First-principles data

[ωB97M-V//ωB97X-D3(BJ)] gaseous ZnCl(OEt), name: chloro(ethoxo)zinc (remark: not checked against measurements): vertical ionization energy = 9.87 eV, adiabatic ionization energy (AIE) = 9.48 eV, adiabatic electron affinity (AEA) = 0.77 eV, vertical detachment energy of the anion = 2.13 eV
[r²SCAN-D4//ωB97X-D3(BJ)] gaseous HfCp2H2, name: bis(cyclopentadienyl)dihydridohafnium (remark: not checked against measurements): vertical ionization energy = 8.52 eV, adiabatic ionisation energy to the rearranged cation = 6.79 eV, adiabatic electron affinity (AEA) = 0.36 eV, vertical detachment energy of the anion = 0.46 eV
[B2GP-PLYP-D3(BJ)//ωB97X-D3(BJ)] gaseous ZrF2(NMe2)2, name: bis(dimethylamido)difluorozirconium (remark: not checked against measurements): vertical ionization energy = 8.39 eV, adiabatic ionization energy (AIE) = 7.63 eV
[B2GP-PLYP-D3(BJ)//ωB97X-D3(BJ)] gaseous HfPhCl3, name: trichloro(phenyl)hafnium (remark: not checked against measurements): vertical ionization energy = 9.48 eV, adiabatic ionization energy (AIE) = 8.96 eV, vertical electron affinity = 0.57 eV, adiabatic electron affinity (AEA) = 0.85 eV, vertical detachment energy of the anion = 1.70 eV
[B2GP-PLYP-D3(BJ)//ωB97X-D3(BJ)] gaseous InMe(NMe2)2, name: bis(dimethylamido)(methyl)indium (remark: not checked against measurements): vertical ionization energy = 7.41 eV, adiabatic ionization energy (AIE) = 6.92 eV, adiabatic electron affinity (AEA) = 0.50 eV, vertical detachment energy of the anion = 1.20 eV
[CCSD(T)//ωB97X-D3(BJ)] gaseous Ti(O)H, name: hydridooxotitanium (remark: not checked against measurements): vertical ionization energy = 7.80 eV, adiabatic ionization energy (AIE) = 7.48 eV, vertical electron affinity = 1.07 eV, adiabatic electron affinity (AEA) = 1.17 eV, vertical detachment energy of the anion = 1.17 eV
[ωB97M-V//ωB97X-D3(BJ)] gaseous AuBr2, name: gold dibromide (remark: not checked against measurements): vertical ionization energy = 9.85 eV, vertical electron affinity = 4.32 eV, adiabatic electron affinity (AEA) = 4.43 eV, vertical detachment energy of the anion = 4.56 eV
[ωB97M-V//ωB97X-D3(BJ)] gaseous PO2F, name: fluorodioxophosphorus (remark: not checked against measurements): vertical ionization energy = 13.12 eV, adiabatic ionization energy (AIE) = 12.72 eV, vertical electron affinity = 0.59 eV, adiabatic electron affinity (AEA) = 1.91 eV, vertical detachment energy of the anion = 3.21 eV